First-principles data

According to r2SCAN+rVV10, a hexagonal Zr (0001)/hexagonal Y₅Ge₃ (0001) stack has a separation work of 2.76 J/m², a smallest cross-interface atomic separation of 2.88 Å and a work function of Zr minus that of Y₅Ge₃ of 0.707 eV.